Crystal, System, Method, Remark, Electron affinity (EA) [eV]
TeI (tellurium monoiodide), "2D form, isotropic in-plane strain of +1.5%", PBEsol, -, 4.65
WTe2 (tungsten ditelluride), 2D form, HSE06, -, 3.49
ordered W0.5Mo0.5Se2, 2D form, PBE, -, 3.54
ScSbSeTe2, sheet, PBEsol, doubtful, 3.50
Sb2Te3 (antimony telluride), 2D form, HSE06@PBE, -, 4.02
Hf2S8SnTi, "2D form, isotropic in-plane strain of +3.2%", PBE, -, 5.81
PbCl2, sheet, PBEsol, -, 4.30
CrOCl (chromium(III) oxychloride), 2D form, PBE, -, 4.75
VS2 (vanadium disulfide), 2D form, HSE06, -, 5.72
GeSc2Te4, "2D form, +0.8% uniaxial strain along the shortest lattice vector", SCAN, -, 4.50
MoSeS (molybdenum sulfide selenide), 2D form, PBE, doubtful, 3.72
Hf3Se4Te4Zr, "2D form, isotropic in-plane strain of +3%", PBE, doubtful, 4.73
GaInSSe, "2D form, isotropic in-plane strain of +0.5%", LDA, doubtful, 4.59
In3GaSe4, sheet, MS2, doubtful, 4.20
CaI8Pb3, "2D form, isotropic in-plane strain of +0.75%", r2SCAN+rVV10, -, 3.55
Br6CrFe, "2D form, isotropic in-plane strain of +0.8%", PBEsol, not the ground state, 6.15
GaTe (gallium telluride), 2D form, PBE+D3(BJ), -, 3.82
ZrS2, "sheet, +1% biaxial strain in its plane", PBEsol, -, 5.29
ordered Hf0.5Zr0.5S2, "2D form, isotropic in-plane strain of +3%", PBE0@PBE, -, 4.25
MoS5SeW2, "2D form, -0.5% uniaxial strain along the shortest lattice vector", PBEsol, doubtful, 4.03
TiBr2 (titanium dibromide), "2D form, +2.4% uniaxial strain along the shortest lattice vector", PBEsol+SOC, -, 4.20
GeBrI, "sheet, +0.5% biaxial strain in its plane", PBEsol, doubtful, 4.14
SbScSe4Sn, 2D form, PBEsol, doubtful, 4.05
Bi2InSb3Se9, sheet, revPBE, doubtful, 4.53